Simulation summary

## dissociation step *CCHCHCCHC → *CCHCHC + *CHC on O/Ru(0001) with 9.8 O atoms per nm² already on the surface, in-plane cell area 1.02 nm²
rev-vdW-DF2 results
remark: not checked against measurements
reaction energy with each species adsorbed separately: 0.42 eV

## N2H4* dissociation to 2 NH2* on Mo(110) pre-covered with 3.6 Br atoms/nm², in-plane cell area 1.12 nm²
rev-vdW-DF2 results
remark: not checked against measurements
reaction energy with each species adsorbed separately: -2.57 eV